Crystal & Symmetry & Case & Method & Bader charge of the Mo atom (defect charge +2) [e] & Bader charge of the Mo atom (defect charge +1) [e] & Bader charge of the Mo atom (defect charge 0) [e] & Bader charge of the Mo atom (defect charge -1) [e] & Bader charge of the Mo atom (defect charge -3) [e] \\
\hline
orthorhombic silicon carbodiimide nitride & Aea2, orthorhombic & point defect Mo_Si & DFT-r2SCAN & 2.42 & 2.22 & 2.00 & 1.72 & 1.62 \\